Calculated properties

## β-Ga2O3 [No. 12], Fe_Ga–Zn_Ga pair, charge -1, spin 5/2, on the Ga site with 4 O at a mean 1.84 Å and the Ga site with 6 O at a mean 2.00 Å, about C1 symmetry, nucleus: Ga with 6 O at 1.89 to 2.09 Å, 3.02 Å from the atom with the most spin
PBEsol on HSE06 geometries results
⁶⁹Ga nuclear quadrupole coupling eQV_zz/h: -11.2 MHz
net spin within the atom's Voronoi cell: 0.009 electrons

## elementary step RhF* → Rh* + F* on Rh(111) in the presence of 11.9 preadsorbed Zn* per nm², in-plane cell area 1.01 nm²
RPBE//rev-vdW-DF2 results
remark: the surface itself rearranges; the layer rearranges into a higher form than its reference, and a lower one may exist
reverse Ea relative to isolated adsorbed products: 0.31 eV

## hydroxyl-covered monoclinic HfO2(-111) with OH densities of 2.3 nm⁻² (terminal) and 2.3 nm⁻² (bridging), surface Hf atom (bonded to 6 O, and to O of the adsorbate; 1.8 Å below the adsorbate-free surface's top heavy atom) beside the adsorbed product of the step O-SiH2(NEt2)* + H2O → O-SiH2(OH)* + HNEt2 (earlier: SiH2(NEt2)2 binds at O-H and loses NEt2 as HNEt2), surface coverage 0.76 nm⁻²
r2SCAN ΔSCF on r2SCAN+rVV10 geometries results
remark: its lab check passed, but had no case like this; the product may have lower forms; less sure for a transition metal in a compound
ΔBE(Hf 4f7/2) vs. the substrate peak: 0.15 eV
Hf 4f7/2 BE shift from the substrate line (initial-state part only): 0.02 eV
Hf 4f7/2 core-level shift from the substrate line (final-state part only): 0.13 eV

## a-In–Ga–Zn–O with cation ratio In:Ga:Zn = 1:3:2, O atom (bonded to 1 In, 1 Ga and 1 Zn; 3.60 Å from the defect) at interstitial H (charge +1; as a hydroxyl; nearest metals Zn at 2.3 Å, In at 2.6 Å, Ga at 2.8 Å, Zn at 2.9 Å and Ga at 2.9 Å)
r2SCAN results
remark: such values missed their lab check; a learned potential made the glass; includes a lasting rearrangement of the glass
NQCC C_Q for ¹⁷O: 5.14 MHz
quadrupolar asymmetry parameter ηQ: 0.46